## InP (F-43m, no. 216), ordered substitutional alloy with Sb occupying 1/8 of the P sites, neutral In8P7Sb supercell, space group F-43m
RPBE results
mean lattice constant a (of the host's cell): 6.106 Å

## Ru (P63/mmc, no. 194), ordered substitutional alloy with Ag occupying 1/16 of the Ru sites, neutral Ru15Ag supercell, space group P-6m2
RPBE results
mean lattice constant a (of the host's cell): 2.746 Å
mean lattice constant c (of the host's cell): 4.344 Å